Simulation summary

1. VZr$_{2}$Ba$_{3}$O$_{9}$ (space group C2/m, no. 12), 300 K: r2SCAN+U phonon thermal conductivity (κ$_{ph}$) 5.0 W m-1 K-1, lattice thermal conductivity without isotope scattering 5.0 W m-1 K-1, phonon thermal conductivity for a grain size of 100 nm 3.9 W m-1 K-1, thermal diffusivity of the lattice 2.0 mm²/s, constant-volume heat capacity 2.45 MJ/(m³ K), mode-heat-capacity-weighted average anharmonic linewidth as a percentage of frequency 2.6
2. LaRbSe$_{2}$ (space group R$\bar{3}$m, no. 166), 300 K: r2SCAN+rVV10 phonon thermal conductivity (κ$_{ph}$) 3.1 W m-1 K-1, lattice thermal conductivity without isotope scattering 3.2 W m-1 K-1, phonon thermal conductivity for a grain size of 100 nm 2.4 W m-1 K-1, thermal diffusivity of the lattice 2.6 mm²/s, constant-volume heat capacity 1.20 MJ/(m³ K), mode-heat-capacity-weighted average anharmonic linewidth as a percentage of frequency 1.3
3. ordered Hf$_{0.25}$Ti$_{0.75}$O$_{2}$ (space group P$\bar{1}$, no. 2), 300 K: r2SCAN a-axis lattice thermal conductivity 3.9 W m-1 K-1, b-direction phonon thermal conductivity k$_{ph}$ 3.7 W m-1 K-1, lattice thermal conductivity along [001] 3.9 W m-1 K-1
4. AuSr$_{2}$F$_{6}$ (space group Cmce, no. 64), 300 K: r2SCAN phonon thermal conductivity (κ$_{ph}$) 3.1 W m-1 K-1, lattice thermal conductivity without isotope scattering 3.1 W m-1 K-1, phonon thermal conductivity for a grain size of 100 nm 2.2 W m-1 K-1, thermal diffusivity of the lattice 1.3 mm²/s, constant-volume heat capacity 2.34 MJ/(m³ K), mode-heat-capacity-weighted average anharmonic linewidth as a percentage of frequency 3.7